A (102) slab of tetragonal Ru2NbSn (I4/mmm) was studied in r2SCAN meta-GGA, where its surface energy equals 1.93 J/m².

Within r2SCAN meta-GGA, the (001) surface of scheelite-type SrMoO4 (I41/a) is found to have a surface energy of 0.52 J/m².

A (2-1-11) slab of trigonal MgCd8TeS8 (P-31m) was studied in r2SCAN meta-GGA (remark: perhaps lowered by a distortion), where its surface energy equals 0.46 J/m².

Within r2SCAN+rVV10, the (02-21) surface of Li2Ge(OH)6 (P-3) is found to have a surface energy of 0.49 J/m².